Task: estimate the DFT-r2SCAN result for PbAs2S4 in Pnma (remark: doubtful: it includes the strain energy of another functional's geometry).
Answer: heat of formation -0.3 eV atom⁻¹

Task: estimate the CHGNet 0.3.0 (machine-learned potential) result for O6 Pb1 Ru2 Ti1 in R3.
Answer: lowest zone-center optical phonon frequency (negative if imaginary) 70.71 cm⁻¹

Q: What does DFT-PBEsol give for CaMgAsI in Pmm2 (+3% biaxial strain in the (001) plane)?
A: The lowest zone-center optical phonon frequency (negative if imaginary) is 44.95 cm⁻¹.

Q: What does rev-vdW-DF2 give for Cl2 In1 P2 V1 in Pm (+0.5% biaxial strain in the (100) plane)?
A: The net magnetic moment μ is 0.3 μB/atom.

Q: What does SevenNet-0 (machine-learned potential) give for Cr4 Lu1 Tb1 in F4̄3m (remark: without LO-TO splitting)?
A: The highest phonon wavenumber at q = 0 (without LO–TO splitting) is 181 cm⁻¹.

Task: estimate the DFT-r2SCAN result for As3 Cd2 I3 Si2 in Cm (remark: doubtful).
Answer: density of electronic states g(E) within roughly 0.2 eV on either side of the Fermi level 0.160 states/eV per atom

Task: estimate the vdW-DF-C09 result for Al2 N1 P1 in Amm2.
Answer: density of electronic states g(E) within roughly 0.4 eV on either side of the Fermi level 0.056 states/eV per atom

Q: What does DFT-PBE give for Be3 Cd1 Hg1 Se5 in Imm2?
A: The theoretical energy gap is 1.2 eV.

Q: What does DFT-PBE give for SiGe5N8 in Pm (+0.75% shear strain between [010] and [001])?
A: The theoretical smallest valence-to-conduction band gap at the same k-point is 2.155 eV.

Q: What does DFT-PBEsol give for Pb3 S2 Se2 Zn1 in P3m1?
A: The heat of formation is -0.4 eV atom⁻¹.

Q: What does GLLB-SC give for Cu2 In1 O4 Sc1 in P3̄m1 (+2% uniaxial strain along [1-100]) (remark: doubtful)?
A: The harmonic mean of the directional hole effective masses is 2.334 mₑ.

Q: What does DFT-r2SCAN give for ordered Ba₀.₅Sr₀.₅HfO₃ in P4/mmm?
A: The volume is 14 Å³/atom.

Q: What does PET-OMat-S (machine-learned potential) give for Ag4 Cu1 In1 Sn2 in Pm?
A: The heat of formation is 0.0 eV atom⁻¹.

Q: What does DFT-PBE give for Cs1 H4 Li1 O5 S1 in Cm (+3% biaxial strain in the (001) plane, other dimensions held)?
A: The static ε_r is 8.

Task: estimate the PBEsol+D3(BJ) result for As1 Li1 Se2 in R3̄m.
Answer: conduction-band effective mass 0.17 mₑ

Task: estimate the DFT-PBE result for Y2MnFeO6 in Fm-3m (on the lattice of La2MnFeO6).
Answer: mean nearest-neighbor separation 2.085 angstrom and average of the 12 shortest interatomic distances from the Y site 2.751 angstrom